* monoclinic HfO2 (space group P21/c), Os on Hf's site, net spin 1 μB at charge +3 and 2 μB at charge +2: DD-r2SCAN (remark: such values missed their lab check) emission width at 0 K (electron capture at charge +3) 0.51 eV